Computed values

At the DFT (r2SCAN) level, the (10-10) facet of trigonal magnesium cadmium selenide (Mg4CdSe5) (P3m1) shows a surface energy of 0.47 J/m^2.
According to DFT (r2SCAN), the (20-21) facet of hexagonal zirconium iron silicide (ZrFe3Si2) (P6/mmm) has a surface energy of 2.20 J/m^2.
At the DFT (r2SCAN) level, the (01-12) surface of ScInS3 (R3c) shows a surface energy of 0.52 J/m^2.
According to r2SCAN+rVV10, the (0001) facet of rhombohedral gallium sulfide (Ga2S3) (R-3m) has a surface energy of 0.15 J/m^2.
At the DFT (r2SCAN) level, the (100) orthorhombic intermetallic DyMnFe surface (Imma) shows a surface energy of 1.58 J/m^2.
According to DFT (r2SCAN), the (111) tetragonal intermetallic Mn7Pt9 surface (I4/mmm) has a surface energy of 1.79 J/m^2.
At the DFT (r2SCAN) level, the (211) facet of orthorhombic tungsten molybdenum silicide (W2Mo3Si3) (Ibam) shows a surface energy of 2.53 J/m^2.
At the r2SCAN+U level, the (100) elpasolite K2NaCrF6 surface shows a surface energy of 0.54 J/m^2.
According to r2SCAN+rVV10, the (010) surface of Rb4PbP2Se8 (Ibam) has a surface energy of 0.27 J/m^2.
According to DFT (r2SCAN), the (10-17) surface of Y2AgTe (R-3m) has a surface energy of 0.81 J/m^2.
According to DFT (r2SCAN), the (201) facet of monoclinic silver mercury sulfide (AgHgS) (C2/m) has a surface energy of 0.18 J/m^2.
At the DFT (r2SCAN) level, the (12-32) rhombohedral intermetallic LiMg8Au6 surface (R-3) shows a surface energy of 0.90 J/m^2.